At the DFT-PBE level, Mg2CdZnO4 in P4mm (ordering with P4mm symmetry, 29% of pairs unlike) shows a calculated band gap of 0.44 eV.

Experiment gives unstrained BN (cubic, F-43m) a band gap of 6.4 eV. At the GW (G0W0@PBE) level, BN (boron nitride) in F-43m (biaxially strained by -1.5% in the (111) plane) shows a calculated band gap of 6.07 eV.